Crystal, Symmetry, Case, Method, Lowest optical phonon at the zone centre (negative if imaginary) [cm⁻¹]
Bi2OS2, "P4/nmm, No. 129", [001]–[100] shear strain: +6.75%, PET-OMat-S+D3(BJ) (machine-learned potential), 27.63